Calculated properties

Calculations on W_5 cluster on 1L-MoSe2 (most stable structure located, not reacted with the substrate) with DFT (PBEsol) (remark: the same calculation in r2SCAN+rVV10 missed its lab check) yield an energy per atom relative to the bulk metal of 3.60 eV and a binding energy per atom against free atoms (positive if bound) of 5.55 eV.

With r²SCAN+rVV10, we obtain for Rh_5 on Ru(0001)-(2×2)-O (0.25 ML, hcp sites) (most stable structure located, not reacted with the substrate) (remark: this method missed its lab check; rests on an intact structure that is metastable against reacting with the surface; the slab's magnetism may be an artefact) an energy per atom relative to the bulk metal of 1.09 eV, a binding energy per atom against free atoms (positive if bound) of 4.70 eV and an energy to split into adsorbed clusters of 3 and 2 atoms of 0.95 eV.

Calculations on an adsorbed ruthenium cluster of 5 atoms on clean distorted cubic TaN(100) (most stable structure located, not reacted with the substrate) with DFT (PBEsol) (remark: the same calculation in r2SCAN+rVV10 missed its lab check; a soft, vacancy-free slab, unlike the real crystal) yield an energy per atom relative to the bulk metal of 1.63 eV, a binding energy per atom against free atoms (positive if bound) of 6.13 eV and an energy to split into adsorbed clusters of 3 and 2 atoms of 1.36 eV.

Calculations on a 5-atom Re cluster on monolayer WSe2 (lowest form found, unreacted with the surface) with r²SCAN+rVV10 (remark: this method missed its lab check) yield an energy per atom relative to the bulk metal of 3.82 eV and a binding energy per atom against free atoms (positive if bound) of 4.14 eV.

With DFT (PBEsol), we obtain for Ir 2-mer on Si(111) with a complete CH3 termination of one CH3 on every top Si atom (most stable structure located, not reacted with the substrate) (remark: the same calculation in r2SCAN+rVV10 missed its lab check; rests on an intact structure that is metastable against reacting with the surface) an energy per atom relative to the bulk metal of 5.27 eV and a binding energy per atom against free atoms (positive if bound) of 3.10 eV.

With r²SCAN+rVV10, we obtain for Co_5/RuO2(110) (clean surface) (most stable structure located, not reacted with the substrate) (remark: this method missed its lab check; the slab's magnetism may be an artefact; the reference is hcp Co, though this method puts fcc lower) an energy per atom relative to the bulk metal of 0.74 eV.

With DFT (PBEsol), we obtain for Ru_3 adsorbed on Si0.5Ge0.5(100)-(2×1) with two H atoms per surface dimer, one at each end (putative global minimum, including any reaction with the surface) (remark: the same calculation in r2SCAN+rVV10 missed its lab check; may include a change of the surface itself; an atom lies within the surface; it reacts with the surface, and a lower structure may well be missing) an energy per atom relative to the bulk metal of 1.40 eV and a binding energy per atom against free atoms (positive if bound) of 6.36 eV.

With r²SCAN+rVV10, we obtain for a 2-atom Pd cluster on bare WC(0001), ending in W (lowest form found, unreacted with the surface) (remark: this method missed its lab check; this method wrongly makes the bulk metal magnetic) an energy per atom relative to the bulk metal of -0.47 eV.